DFT results

Calculations on Ta3MoGe4Si4 (space group I4mm) with DFT-PBE (remark: doubtful) yield an energy of mixing from TaGeSi and MoGeSi in the I4mm structure of 2.921 meV/atom.